DFT results

Crystal, Symmetry, System, Method, Bader charge of Ge (mean over 4 atoms 2.7 Å from the defect's centre) [e], Bader charge of Ge (mean over 12 atoms 4.1 Å from the defect's centre) [e]
diamond-cubic germanium, Fd-3m, "substitutional Te atom (Te_Ge), expt. lattice, Q = +2", DFT (r2SCAN), 0.09, 0.01